Calculated properties

Hf$_{0.5}$Zr$_{0.5}$O$_2$:Y (Pca2₁, 6.25% cation-site substitution, 1.56% of O sites vacant for charge balance), (111)-oriented film at +1% biaxial strain, single Hf$_{15}$Zr$_{15}$Y$_2$O$_{63}$ special quasirandom structure by r2SCAN+rVV10 -> effective coordination number of Y 6.4, mean bond length of yttrium atoms 2.266 angstrom, effective coordination number of Hf 6.7, mean bond length of hafnium atoms 2.137 angstrom, effective coordination number of Zr 6.6, mean bond length of zirconium atoms 2.147 angstrom
HfO$_2$ in the polar orthorhombic Pca2_1 structure with Y replacing 6.25% and Sc replacing 6.25% of the cations, charge-balanced by vacancies on 3.12% of the O sites, fully relaxed Hf$_{28}$Y$_2$Sc$_2$O$_{62}$ supercell, one special quasi-random structure by r2SCAN+rVV10 -> effective coordination number of Y 6.5, mean bond length of yttrium atoms 2.273 angstrom, effective coordination number of Hf 6.6, mean bond length of hafnium atoms 2.125 angstrom, effective coordination number of Sc 6.2, mean bond length of scandium atoms 2.122 angstrom
Y-doped ferroelectric orthorhombic ZrO$_2$ (Pca2_1, 12.5% of cation sites) with charge-compensating vacancies on 3.12% of the O sites and the dopants successively filling adjacent cation planes perpendicular to the a axis, Zr$_{28}$Y$_4$O$_{62}$ cell at its equilibrium lattice parameters by r2SCAN+rVV10 (remark: the polar phase is strongly distorted) -> effective coordination number of Y 6.8, mean bond length of yttrium atoms 2.286 angstrom, effective coordination number of Zr 6.6, mean bond length of zirconium atoms 2.143 angstrom, effective coordination number of O 3.4, mean bond length of oxygen atoms 2.156 angstrom
Hf$_{0.5}$Zr$_{0.5}$O$_2$:Y (Pca2₁, 12.5% cation-site substitution, 3.12% of O sites vacant for charge balance), (111)-oriented film at +2% biaxial strain, single Hf$_{14}$Zr$_{14}$Y$_4$O$_{62}$ special quasirandom structure by r2SCAN+rVV10 (remark: the polar phase is strongly distorted) -> effective coordination number of Y 6.6, mean bond length of yttrium atoms 2.296 angstrom, effective coordination number of Hf 6.5, mean bond length of hafnium atoms 2.133 angstrom, effective coordination number of Zr 6.4, mean bond length of zirconium atoms 2.147 angstrom
Y:Hf$_{0.5}$Zr$_{0.5}$O$_2$ in the antipolar Pbca phase, 6.25 cation% Y, with compensating V_O on 1.56% of O sites, fully relaxed Hf$_{15}$Zr$_{15}$Y$_2$O$_{63}$ supercell, one special quasi-random structure by r2SCAN+rVV10 -> effective coordination number of Y 6.4, mean bond length of yttrium atoms 2.255 angstrom, effective coordination number of Hf 6.8, mean bond length of hafnium atoms 2.133 angstrom, effective coordination number of Zr 6.7, mean bond length of zirconium atoms 2.146 angstrom
ZrO$_2$:Y (6.25 cat%) in the monoclinic P21/c phase with compensating V_O on 1.56% of sites, on a (111) polar-phase template at +3% epitaxial strain, in its own energetically favored orientation, one Zr$_{30}$Y$_2$O$_{63}$ quasirandom configuration by r2SCAN+rVV10 -> effective coordination number of Y 6.8, mean bond length of yttrium atoms 2.273 angstrom, effective coordination number of Zr 6.6, mean bond length of zirconium atoms 2.140 angstrom, effective coordination number of O 3.4, mean bond length of oxygen atoms 2.143 angstrom
monoclinic (P21/c) HfO2 with Y on 3.12% of the cation sites, Sc on 3.12% of the cation sites and compensating vacancies on 1.56% of the O sites, stress-free, one quasi-random Hf30YScO63 cell by r2SCAN+rVV10 -> effective coordination number of Y 6.7, mean bond length of yttrium atoms 2.246 angstrom, effective coordination number of Hf 6.7, mean bond length of hafnium atoms 2.124 angstrom, effective coordination number of Sc 5.9, mean bond length of scandium atoms 2.109 angstrom
HfO$_2$:Y (6.25 cat%) in the monoclinic P21/c phase with compensating V_O on 1.56% of sites, fully relaxed Hf$_{30}$Y$_2$O$_{63}$ supercell, one special quasi-random structure by r2SCAN+rVV10 -> effective coordination number of Y 6.3, mean bond length of yttrium atoms 2.234 angstrom, effective coordination number of Hf 6.7, mean bond length of hafnium atoms 2.125 angstrom, effective coordination number of O 3.4, mean bond length of oxygen atoms 2.130 angstrom
Y-doped tetragonal (P42/nmc) HfO$_2$ with Y on 12.5% of cation sites and compensating vacancies on 3.12% of O sites, fully relaxed Hf$_{28}$Y$_4$O$_{62}$ supercell, one special quasi-random structure by r2SCAN+rVV10 (remark: the tetragonal cell is distorted, and is tetragonal only on average) -> effective coordination number of Y 7.8, mean bond length of yttrium atoms 2.332 angstrom, effective coordination number of Hf 6.7, mean bond length of hafnium atoms 2.135 angstrom, effective coordination number of O 3.5, mean bond length of oxygen atoms 2.154 angstrom
Hf$_{0.5}$Zr$_{0.5}$O$_2$:Y (12.5 cat%) in the monoclinic P21/c phase with compensating V_O on 3.12% of sites, fully relaxed Hf$_{14}$Zr$_{14}$Y$_4$O$_{62}$ supercell, one special quasi-random structure by r2SCAN+rVV10 -> effective coordination number of Y 6.6, mean bond length of yttrium atoms 2.275 angstrom, effective coordination number of Hf 6.5, mean bond length of hafnium atoms 2.119 angstrom, effective coordination number of Zr 6.6, mean bond length of zirconium atoms 2.137 angstrom
Hf$_{0.5}$Zr$_{0.5}$O$_2$ in the polar orthorhombic Pca2_1 structure with Y replacing 6.25% and Sc replacing 6.25% of the cations, charge-balanced by vacancies on 3.12% of the O sites, fully relaxed Hf$_{14}$Zr$_{14}$Y$_2$Sc$_2$O$_{62}$ supercell, one special quasi-random structure by r2SCAN+rVV10 (remark: the polar phase is strongly distorted) -> effective coordination number of Y 7.1, mean bond length of yttrium atoms 2.294 angstrom, effective coordination number of Hf 6.6, mean bond length of hafnium atoms 2.127 angstrom, effective coordination number of Zr 6.5, mean bond length of zirconium atoms 2.146 angstrom
P21/c monoclinic Hf$_{0.5}$Zr$_{0.5}$O$_2$ with 3.12% Y and 3.12% Gd cation-site substitution and 1.56% compensating O-site vacancies, fully relaxed Hf$_{15}$Zr$_{15}$YGdO$_{63}$ supercell, one special quasi-random structure by r2SCAN+rVV10 -> effective coordination number of Y 6.8, mean bond length of yttrium atoms 2.271 angstrom, effective coordination number of Hf 6.6, mean bond length of hafnium atoms 2.123 angstrom, effective coordination number of Zr 6.6, mean bond length of zirconium atoms 2.138 angstrom
t-phase (P42/nmc) ZrO$_2$ with Y and Ti dopants on 12.5% and 6.25% of the cation sites and compensating vacancies on 3.12% of the O sublattice, fully relaxed Zr$_{26}$Y$_4$Ti$_2$O$_{62}$ supercell, one special quasi-random structure by r2SCAN+rVV10 -> effective coordination number of Y 7.8, mean bond length of yttrium atoms 2.328 angstrom, effective coordination number of Zr 6.8, mean bond length of zirconium atoms 2.157 angstrom, effective coordination number of Ti 4.7, mean bond length of titanium atoms 1.918 angstrom
nonpolar Pbcn phase of HfO$_2$ with 3.12% cation-site Y and 1.56% anion-site F substitution, fully relaxed Hf$_{31}$YO$_{63}$F supercell, one special quasi-random structure by r2SCAN+rVV10 -> effective coordination number of Y 5.9, mean bond length of yttrium atoms 2.214 angstrom, effective coordination number of Hf 5.8, mean bond length of hafnium atoms 2.081 angstrom, effective coordination number of O 2.9, mean bond length of oxygen atoms 2.082 angstrom
antipolar orthorhombic (Pbca) HfO2 with Y on 6.25% of the cation sites and compensating vacancies on 1.56% of the O sites, with the dopants filling adjacent cation planes in turn, normal to the polar phase's b axis, Hf$_{30}$Y$_2$O$_{63}$ cell at its equilibrium lattice parameters by r2SCAN+rVV10 -> effective coordination number of Y 6.4, mean bond length of yttrium atoms 2.257 angstrom, effective coordination number of Hf 6.7, mean bond length of hafnium atoms 2.131 angstrom, effective coordination number of O 3.4, mean bond length of oxygen atoms 2.134 angstrom
polar Pca2₁ ZrO$_2$ with cation-site fractions of 3.12% Y and 3.12% Ta, fully relaxed Zr$_{30}$YTaO$_{64}$ supercell, one special quasi-random structure by r2SCAN+rVV10 -> effective coordination number of Y 6.8, mean bond length of yttrium atoms 2.262 angstrom, effective coordination number of Zr 6.7, mean bond length of zirconium atoms 2.146 angstrom, effective coordination number of Ta 6.5, mean bond length of tantalum atoms 2.046 angstrom
perovskite BaTiO$_3$ with 2 Y substituting for Ba and 1 Ba vacancy per 8 formula units, lowest in energy of the arrangements tried, relaxed to σ$_{ij}$ = 0, P4mm space group by r2SCAN+rVV10 (remark: not checked against measurements; functionals give different forms of the perovskite cell) -> effective coordination number of Y 7.7, largest yttrium shift from the ideal position 0.89 angstrom, avg. bond distance for Ti 1.907 angstrom, minimum first-shell bond length R$_{min}$ of Ti 1.787 angstrom, effective coordination number of Ti 4.7, largest titanium shift from the ideal position 0.36 angstrom
polar Pca2₁ ZrO$_2$ with cation-site fractions of 6.25% Y and 6.25% Ta, on a (001) polar-phase template at +2% epitaxial strain, in its own energetically favored orientation, one Zr$_{28}$Y$_2$Ta$_2$O$_{64}$ quasirandom configuration by r2SCAN+rVV10 -> effective coordination number of Y 6.7, mean bond length of yttrium atoms 2.276 angstrom, effective coordination number of Zr 6.6, mean bond length of zirconium atoms 2.153 angstrom, effective coordination number of Ta 6.2, mean bond length of tantalum atoms 2.040 angstrom
Y-doped tetragonal (P42/nmc) HfO$_2$ with Y on 12.5% of cation sites and compensating vacancies on 3.12% of O sites, on a (001) polar-phase template at 0% epitaxial strain, in its own energetically favored orientation, one Hf$_{28}$Y$_4$O$_{62}$ quasirandom configuration by r2SCAN+rVV10 (remark: the tetragonal cell is distorted, and is tetragonal only on average) -> effective coordination number of Y 7.3, mean bond length of yttrium atoms 2.322 angstrom, effective coordination number of Hf 6.5, mean bond length of hafnium atoms 2.127 angstrom, effective coordination number of O 3.4, mean bond length of oxygen atoms 2.145 angstrom
HfO$_2$ in the polar orthorhombic Pca2_1 structure with Y replacing 6.25% and Gd replacing 6.25% of the cations, charge-balanced by vacancies on 3.12% of the O sites, fully relaxed Hf$_{28}$Y$_2$Gd$_2$O$_{62}$ supercell, one special quasi-random structure by r2SCAN+rVV10 -> effective coordination number of Y 6.8, mean bond length of yttrium atoms 2.287 angstrom, effective coordination number of Hf 6.5, mean bond length of hafnium atoms 2.124 angstrom, effective coordination number of Gd 6.8, mean bond length of gadolinium atoms 2.314 angstrom
non-polar Pbcn phase of HfO$_2$ with 6.25% of the cations replaced by Y and 6.25% by Nb, fully relaxed Hf$_{28}$Y$_2$Nb$_2$O$_{64}$ supercell, one special quasi-random structure by r2SCAN+rVV10 -> effective coordination number of Y 5.8, mean bond length of yttrium atoms 2.222 angstrom, effective coordination number of Hf 5.8, mean bond length of hafnium atoms 2.080 angstrom, effective coordination number of Nb 5.5, mean bond length of niobium atoms 1.983 angstrom
antipolar Pbca phase of ZrO$_2$ with 6.25% of the cations replaced by Y, another 6.25% by Ga and 3.12% of the O atoms removed for charge compensation, fully relaxed Zr$_{28}$Y$_2$Ga$_2$O$_{62}$ supercell, one special quasi-random structure by r2SCAN+rVV10 -> effective coordination number of Y 6.7, mean bond length of yttrium atoms 2.283 angstrom, effective coordination number of Zr 6.6, mean bond length of zirconium atoms 2.141 angstrom, effective coordination number of Ga 5.4, mean bond length of gallium atoms 1.990 angstrom
6.25 cat.% Y-doped tetragonal HfO$_2$ (P42/nmc) with 1.56% compensating plus 1.56% uncompensated vacancies on the O sites, fully relaxed Hf$_{30}$Y$_2$O$_{62}$ supercell, one special quasi-random structure by r2SCAN+rVV10 (remark: the tetragonal cell is distorted, and is tetragonal only on average) -> effective coordination number of Y 7.6, mean bond length of yttrium atoms 2.317 angstrom, effective coordination number of Hf 6.5, mean bond length of hafnium atoms 2.130 angstrom, effective coordination number of O 3.4, mean bond length of oxygen atoms 2.140 angstrom
tetragonal (P42/nmc) HfO2 with Y on 6.25% of the cation sites, Ce on 3.12% of the cation sites and compensating vacancies on 1.56% of the O sites, stress-free, one quasi-random Hf29Y2CeO63 cell by r2SCAN+rVV10 -> effective coordination number of Y 7.8, mean bond length of yttrium atoms 2.321 angstrom, effective coordination number of Hf 6.6, mean bond length of hafnium atoms 2.134 angstrom, effective coordination number of Ce 7.8, mean bond length of cerium atoms 2.319 angstrom